First-principles data

Within PBEsol, YAl5As5Se in P1 is found to have a formation energy of -0.5 eV/atom. Within PBEsol, rhombohedral Cu₃NiCo₄ in R-3m, no. 166 (under 7.5 GPa) is found to have a lattice constant a of 4.908 Å, a lattice constant c of 12.03 Å, a density of 9.628 g/cm³, a mean distance to the nearest neighbour of 2.454 Å, a shortest distance from Co to its first shell of neighbours of 2.454 Å and a longest distance from Co to its first shell of neighbours of 2.455 Å. Within PET-OMat-S (machine-learned potential), rhombohedral InB₃Al₄N₈ in R3m, no. 160 is found to have an elastic constant C44 of 80.39 GPa, a Poisson's ratio (Hill average) of 0.386 and a Vickers hardness (empirical estimate) of 7.734 GPa. Mn3Fe4Co in P2/m (at 10 GPa) was studied in PBEsol, where its calculated band gap equals 0.0 eV. Within PBEsol+SOC, monoclinic Pu in P2₁/m, no. 11 (remark: doubtful) is found to have a net magnetic moment of 0.1 μB/atom. Within HSE06+BSE, ThZrTiO6 in Cm (+1.6% uniaxial strain along [100], other dimensions held) (remark: doubtful) is found to have a binding energy of the lowest direct exciton of 0.908 eV, an energy of the lowest bright exciton of 4.196 eV and a refractive index at 589 nm with excitons of 2.215. tetragonal Al₂TiLaO₆ in P4/mmm, no. 123 was studied in r²SCAN, where its density of states within about 0.2 eV of the Fermi level equals 0.132 states/eV per atom, its spin polarisation near the Fermi level equals 100 % and its largest spin moment on one atom equals 1.033 μB. Within PBEsol, monoclinic Tl₂LaAcTe₃Se in C2/m, no. 12 (ordered Cm structure with 42% unlike-atom pairs) is found to have a formation energy of -1.1 eV/atom. rhombohedral VMgN₂ in R-3m, no. 166 (spin-unpolarized) was studied in HSE06, where its calculated band gap equals 0.0 eV. Within PBEsol, trigonal Li₂ErLaSi₂ in P-3m1, no. 164 (with the lattice vectors of LaErCu₂Si₂) is found to have a density of states within about 0.2 eV of the Fermi level of 1.441 states/eV per atom, a spin polarisation near the Fermi level of -81.77 % and a largest spin moment on one atom of 2.656 μB. CoPt4Fe3 in I4/mmm was studied in EAM (force field) (remark: not the ground state), where its bulk modulus equals 218 GPa. triclinic C₁₄H₁₈Br₂At₂N₂ in P-1, no. 2 was studied in B1WC, where its calculated smallest direct gap equals 3.483 eV.